Computed values

1. amorphous InGaZnO4 (cooled at 270 K/ps), O atom (bonded to 2 Ga and 1 Zn at 1.83 to 1.96 Å), defect-free, quenched sample 3: HSE06 on r2SCAN geometries (remark: such values missed their lab check; a learned potential made the glass) ¹⁷O quadrupolar coupling constant C_Q 5.21 MHz